Calculated properties

HSE06 predicts that double perovskite Sr$_{2}$CaTeO$_{6}$ has a calculated min. direct gap of 5.48 eV.

r²SCAN+rVV10 predicts that monoclinic Cu$_{2}$Al$_{2}$Te$_{3}$Se (C2, No. 5) has a calculated bandgap of 1.40 eV.

at 0 K, r²SCAN gives orthorhombic MgBeTe$_{2}$ (Pna2$_{1}$, No. 33) a largest clamped electro-optic coefficient of 0.36 pm/V, a max. n³r^S/ε (ε parallel to the field) of 0.61 pm/V and a clamped Pockels figure of merit n³r maximised over direction of 5.09 pm/V.

HSE06 predicts that rocksalt YbTe has an a-axis lattice thermal conductivity at 300 K (BTE, HSE06) of 6.97 W m⁻¹ K⁻¹, a bb component of the lattice thermal conductivity tensor at 300 K (BTE with HSE06 force constants) of 6.97 W m⁻¹ K⁻¹, a lattice thermal conductivity along the c axis at 300 K (BTE, HSE06) of 6.97 W m⁻¹ K⁻¹, a phonon mean free path at which the normalized cumulative κ$_{L}$ reaches 0.5 (BTE with HSE06, T = 300 K) of 27.5 nm, a HSE06-BTE average κ$_{lat}$ at 300 K with no isotope scattering of 7.06 W m⁻¹ K⁻¹ and a proportion of heat-carrying phonon scattering due to 4-phonon interactions at 300 K (Peierls-Boltzmann equation, HSE06 hybrid functional) of 16.5 %. Measurements on it find a thermal conductivity of 2.01 W/(m K) (300 K, lattice part, approximate).

r2SCAN gives the (131) face of Zr3PbN (Cmcm, No. 63) an electron work function of 3.74 eV.

r2SCAN gives cubic La$_{3}$Co$_{4}$Si$_{4}$ (I$\bar{4}$3m, No. 217) a rigidity modulus of 65 GPa and an elastic modulus of 161 GPa.

r2SCAN predicts that GaO (Imm2) has a calculated bandgap of 2.09 eV.

r2SCAN predicts that a (31$\bar{1}$)-oriented surface of monoclinic Fe$_{2}$Ni$_{3}$ (C2/m, No. 12) has an electron work function of 4.91 eV.

r2SCAN predicts that orthorhombic Mo$_{2}$RuB$_{2}$ (Pnnm, No. 58) has a √⟨v_F²⟩ of 2.83 10⁵ m/s, a ħω_p,a of 2.86 eV, an intraband plasma frequency for b-axis polarisation of 3.61 eV and an ω$_{p}$,c of 4.08 eV.

isotropic Eliashberg theory in r²SCAN gives orthorhombic NaAgAs (Imm2, No. 44) a r2SCAN superconducting transition temperature from isotropic Eliashberg theory including any spin-orbit correction of 0.0 K.

r2SCAN predicts that monoclinic CuMg$_{2}$V$_{2}$O$_{8}$ (P2$_{1}$/c, No. 14) (remark: the magnetic order is undecided) has a largest atom-resolved magnetic moment of 0.67 μ_B, a J$_{s}$ of 0.08 T and a ferromagnetic stabilization energy relative to the lowest competing magnetic order of 0.0 meV per magnetic atom.

r2SCAN gives orthorhombic Nb$_{2}$B$_{3}$ (Cmcm, No. 63) a √⟨v_F²⟩ of 6.61 10⁵ m/s, a ħω_p,a of 5.55 eV, an intraband plasma frequency for b-axis polarisation of 4.71 eV and an ω$_{p}$,c of 6.29 eV.

r2SCAN gives the (21-30) surface of CaSO4 (P6222) a surface energy of 0.46 J m-2.

r²SCANh gives defect chalcopyrite HgGa$_{2}$Se$_{4}$ (I$\bar{4}$, No. 82) a calculated min. direct gap of 1.94 eV, a density ρ of 5.98 g cm⁻³ and a signed distance to the hull of all other phases (positive above) of -32 meV/atom. In the lab, it shows a smallest direct gap of 1.95 eV (thiogallate, 300 K, optical) and a density of 6.18 g/cm³ (defect chalcopyrite).

r2SCAN gives orthorhombic Ca$_{3}$Hg (Pnma, No. 62) a K$_{0}$ of 25 GPa.

r²SCAN+rVV10 predicts that tetragonal MgHgSi$_{2}$P$_{4}$ (I$\bar{4}$, No. 82) has a maximum M$_{2}$ (longitudinal acoustic mode) of 11.90 10⁻¹⁵ s³/kg, a max. Brillouin FOM (n⁷p²/ρv) of 95.0 10⁻⁹ m² s/kg, a mean refractive index change per unit pressure of -4.32 10⁻³ per GPa and a max. stress optical coefficient (SOC) of 33.71 per TPa.